First-principles data

* a-SiO2 (4.1 OH/nm²), reaction O-[C3H9Si]* + Co(iPr-amd)2 → O-Co(iPr-amd)* + [C3H9Si]iPr-amd (Co(iPr-amd)2 = bis(N,N'-diisopropylacetamidinato)cobalt) at a full inhibitor layer of (dimethylamino)trimethylsilane (bound by SiMe3(NMe2) + H* → SiC3H9* + C2H7N; 2.8 per nm²), lateral cell area 1.45 nm², under 10 Pa of gas: transition-state theory on rev-vdW-DF2//r2SCAN+rVV10 (remark: not checked against measurements; a higher saddle may lie on the way; from a constrained structure, not a true saddle; its electronic state is in doubt; one patch of a glass that a learned potential made; the slab has a lower form; with estimated vibrations) log10 of the net rate per site in s⁻¹ at 150 °C, ignoring competing reactions -37.7, log10 of the net rate per site in s⁻¹ at 250 °C, ignoring competing reactions -32.0, log10 of the net rate per site in s⁻¹ at 350 °C, ignoring competing reactions -28.1
* bare W(110), reaction Hf(NMe2)4 → Hf(NMe2)3* + NMe2* (Hf(NMe2)4 = tetrakis(dimethylamido)hafnium) at a full inhibitor layer of butyltrihydroxysilane (bound by Si(nBu)(OH)3 → SiC4H11O3* + ½ H2; 5.4 per nm²), 1.48 nm² cell, gas at 10 Pa: transition-state theory on rev-vdW-DF2//r2SCAN+rVV10 (remark: not checked against measurements; a surface atom is drawn up, over an unknown barrier; from a constrained structure, not a true saddle; its electronic state is in doubt; the final products' energy is unknown; with estimated vibrations) log10 of the net rate per site in s⁻¹ at 150 °C, ignoring competing reactions -159.2, log10 of the net rate per site in s⁻¹ at 250 °C, ignoring competing reactions -130.1, log10 of the net rate per site in s⁻¹ at 350 °C, ignoring competing reactions -110.3